Formula & Symmetry & System & Theory & Remark & Result \\
\hline
sinoite (Si$_{2}$ON$_{2}$) & - & P dopant on a Si site & DD-RSH-CAM & the host's gap may be too wide; this method missed its lab check & transition level above valence band (-1/-3) 7.17 eV; transition level below conduction band (-1/-3) 0.96 eV \\
rhombohedral LaAlO3 & R-3c & vacancy of O, net spin 1 μB at charge +1 and 0 μB at charge 0 & DD-r2SCAN & - & transition level above valence band (+1/0) 4.48 eV; transition level below conduction band (+1/0) 1.76 eV \\